Computed values

At the PBEsol+D3(BJ) level, KRbCs$_2$Cl$_3$F in Pm shows an electron band mass of 0.42 m_e. According to DFT-PBEsol, ordered Mg$_{0.5}$Cd$_{0.5}$B$_2$C$_2$ in P2/m has an electron band mass of 0.53 m_e. According to DFT (LDA), the Li-Hf-Pt-Tl compound LiHfPtTl in F-43m has an electron band mass of 1.39 m_e. According to DFT-PBEsol, ordered AlP$_{0.25}$As$_{0.75}$ in Amm2 has an electron band mass of 0.30 m_e. At the DFT (r2SCAN) level, LaInSe2 in P21/m shows an electron band mass of 0.59 m_e. According to DFT-PBEsol, mercury nitride (HgN$_2$) in C2/m has an electron band mass of 0.13 m_e. At the r²SCAN+D4 level, K3RbBr4 in Cmmm shows an electron band mass of 0.39 m_e. According to DFT-PBEsol, cesium rubidium indium iodide (Cs$_2$RbInI$_4$) in P2/m (remark: doubtful) has an electron band mass of 0.52 m_e. At the DFT (r2SCAN) level, BaSrAuBi in F-43m shows an electron band mass of 0.15 m_e. According to mBJ, rubidium indium oxide (RbInO$_2$) in R3m has an electron band mass of 0.40 m_e. According to hybrid DFT (HSE06), Ga$_2$In$_3$B$_2$P$_7$ in R3m has an electron band mass of 0.20 m_e. At the DFT-PBEsol level, zinc tin oxide (ZnSnO$_3$) in C2/m shows an electron band mass of 0.17 m_e.